DFT results

[HISS] Co3 Si1 in P63/mmc, (10-10)-plane biaxial strain: +1%: volume = 9.9 Å³ per atom
[WC] H5 K2 Mn1 in P4/mmm (remark: not the ground state): net magnetic moment = 0.00 μB per atom
[DFT-LDA] Ag1 Au1 Ni2 in P2/m: net magnetic moment = 0.13 μB per atom
[PET-OMat-S (machine-learned potential)] Pd8NiPt in Cmmm: formation energy = -0.01 eV per atom